orthorhombic TaNi2Te2 in Pnma
functional: r2SCAN+rVV10
mean Bader basin volume (Ni): 12.5 Å³
mean Bader basin volume (Ta): 13.9 Å³
mean Bader basin volume (Te): 30.0 Å³

trigonal YAlTeO6 in P-31c
functional: r²SCAN
distance to the next valence band: 0.00 eV

tetragonal Sr2RhGa7 in P-4m2
functional: r²SCAN
mean Bader charge (Sr): 1.37 e
mean Bader charge (Rh): -0.88 e
mean Bader charge (Ga): -0.26 e

LaIrAuAl5 in Imm2
functional: r²SCAN
plasma frequency: 4.65 eV
rms Fermi velocity: 7.36 ×10⁵ m/s
resistivity times mean free path: 17.5 ×10⁻¹⁶ Ω m²
lowest plasma frequency: 4.19 eV
highest plasma frequency: 4.87 eV
resistivity times mean free path along best axis: 15.1 ×10⁻¹⁶ Ω m²